DFT results

wurtzite AlN in P63mc, Ir on Al's site, charge +1, spin 1/2, about C1 symmetry, nucleus: Al with 4 N at 1.87 to 1.92 Å, 3.17 Å from the atom with the most spin; r2SCAN on HSE06 geometries (remark: the isotropic part lacks core polarization); isotropic ²⁷Al hyperfine coupling a 21.4 MHz; axial ²⁷Al hyperfine coupling b (A∥ = a + 2b) 1.33 MHz